First-principles data

| compound | space group | system | method | remark | result |
|---|---|---|---|---|---|
| RuRhCr₂P₄ | Pm, no. 6 | - | PBEsol+DMFT | not the ground state | largest long-lived d-shell local moment in the paramagnetic state 0.762 μ_B; largest instantaneous d-shell magnetic moment 2.037 μ_B; quasiparticle mass enhancement 1.717 |
| ZrNb2MoS8 | P3m1 | neutral Mo-on-Nb antisite (site 2 of 2), 36-atom cell | PBEsol+DMFT | - | largest long-lived d-shell local moment in the paramagnetic state 0.268 μ_B; largest instantaneous d-shell magnetic moment 1.768 μ_B |
| Fe₄IrAl₅(110) surface | P4/mmm, no. 123 | film thickness 6.1 Å | PBEsol+DMFT | - | largest long-lived d-shell local moment in the paramagnetic state 1.460 μ_B; largest instantaneous d-shell magnetic moment 2.108 μ_B; quasiparticle mass enhancement 2.745 |
| FeCo3N4 | P-43m | - | PBEsol+DMFT | - | largest long-lived d-shell local moment in the paramagnetic state 0.302 μ_B; largest instantaneous d-shell magnetic moment 1.874 μ_B; quasiparticle mass enhancement 1.492 |
| CoPdNi₆ | Cmmm, no. 65 | - | PBEsol+DMFT | - | largest long-lived d-shell local moment in the paramagnetic state 1.498 μ_B; largest instantaneous d-shell magnetic moment 1.839 μ_B |
| 1T-TiS₂ | P-3m1, no. 164 | Cr-on-Ti substitution (Cr_Ti), sublattice concentration 1/9 | PBEsol+DMFT | - | largest long-lived d-shell local moment in the paramagnetic state 2.908 μ_B; largest instantaneous d-shell magnetic moment 3.179 μ_B |
| Zr₄NbN₄ | I4/m, no. 87 | neutral Zr on the Nb site (Zr_Nb), supercell size: 36 atoms | PBEsol+DMFT | - | largest long-lived d-shell local moment in the paramagnetic state 0.162 μ_B; largest instantaneous d-shell magnetic moment 1.666 μ_B |
| FeCo3 | R-3m | (11-20) surface, 3.7 Å film | PBEsol+DMFT | - | largest long-lived d-shell local moment in the paramagnetic state 2.595 μ_B; largest instantaneous d-shell magnetic moment 2.811 μ_B |
| TiAuAl2 | P4/mmm | - | PBEsol+DMFT | - | largest long-lived d-shell local moment in the paramagnetic state 0.172 μ_B; largest instantaneous d-shell magnetic moment 1.668 μ_B; quasiparticle mass enhancement 1.155 |
| Fe₃Ga₂ | R-3m, no. 166 | - | PBEsol+DMFT | - | largest long-lived d-shell local moment in the paramagnetic state 1.594 μ_B; largest instantaneous d-shell magnetic moment 2.228 μ_B |
| Co₈Ga₇Ni | Cmmm, no. 65 | intermediate defect pair | PBEsol+DMFT | - | largest long-lived d-shell local moment in the paramagnetic state 0.297 μ_B; largest instantaneous d-shell magnetic moment 1.399 μ_B |
| Ir₂CuO₆ | P4₂/mnm, no. 136 | - | PBEsol+DMFT | - | largest long-lived d-shell local moment in the paramagnetic state 0.349 μ_B; largest instantaneous d-shell magnetic moment 0.919 μ_B |
| Fe₃Ge | Pm-3m, no. 221 | Hf-on-Fe substitution (Hf_Fe), sublattice concentration 1/24 | PBEsol+DMFT | - | largest long-lived d-shell local moment in the paramagnetic state 1.957 μ_B; largest instantaneous d-shell magnetic moment 2.411 μ_B |
| Nb₃CrAl₂C₂ | P3m1, no. 156 | neutral vacancy on the Al sublattice (V_Al) (12-fold site), supercell size: 32 atoms | PBEsol+DMFT | - | largest long-lived d-shell local moment in the paramagnetic state 0.421 μ_B; largest instantaneous d-shell magnetic moment 2.011 μ_B |
| SrNiS2O | Cmcm | - | PBEsol+DMFT | - | largest long-lived d-shell local moment in the paramagnetic state 1.356 μ_B; largest instantaneous d-shell magnetic moment 1.614 μ_B |
| HfTi₆Sn₄ | R-3m, no. 166 | - | PBEsol+DMFT | - | largest long-lived d-shell local moment in the paramagnetic state 0.333 μ_B; largest instantaneous d-shell magnetic moment 1.685 μ_B; quasiparticle mass enhancement 1.331 |
| In₂CuMnS₄ | I-42m, no. 121 | neutral vacancy on the S sublattice (V_S), supercell size: 32 atoms | PBEsol+DMFT | - | largest long-lived d-shell local moment in the paramagnetic state 4.503 μ_B; largest instantaneous d-shell magnetic moment 4.547 μ_B |
| WPd₄ | I4/m, no. 87 | - | PBEsol+DMFT | - | largest long-lived d-shell local moment in the paramagnetic state 0.017 μ_B; largest instantaneous d-shell magnetic moment 0.769 μ_B; quasiparticle mass enhancement 1.028 |
| In₂VFCl₄ | P4/mmm, no. 123 | - | PBEsol+DMFT | - | largest long-lived d-shell local moment in the paramagnetic state 2.020 μ_B; largest instantaneous d-shell magnetic moment 2.214 μ_B |
| HfIrCoIn | F-43m, no. 216 | Fe-on-Co substitution (Fe_Co), sublattice concentration 1/8 | PBEsol+DMFT | - | largest long-lived d-shell local moment in the paramagnetic state 0.980 μ_B; largest instantaneous d-shell magnetic moment 1.826 μ_B |
| MnFe2Ni4Ga | Amm2 | - | PBEsol+DMFT | - | largest long-lived d-shell local moment in the paramagnetic state 3.217 μ_B; largest instantaneous d-shell magnetic moment 3.463 μ_B |
| Zr₃CrSe₆ | R-3, no. 148 | Bi-on-Zr substitution (Bi_Zr) (site 2 of 2), sublattice concentration 1/9 | PBEsol+DMFT | - | largest long-lived d-shell local moment in the paramagnetic state 4.540 μ_B; largest instantaneous d-shell magnetic moment 4.596 μ_B |
| full-Heusler TiFe₂Si(110) surface | - | film thickness 9.9 Å | PBEsol+DMFT | - | largest long-lived d-shell local moment in the paramagnetic state 0.427 μ_B; largest instantaneous d-shell magnetic moment 1.770 μ_B; quasiparticle mass enhancement 1.426 |
| NiVO₄ | Imma, no. 74 | Ti-on-vanadium substitution (Ti_V), sublattice concentration 1/6 | PBEsol+DMFT | - | largest long-lived d-shell local moment in the paramagnetic state 0.800 μ_B; largest instantaneous d-shell magnetic moment 1.429 μ_B |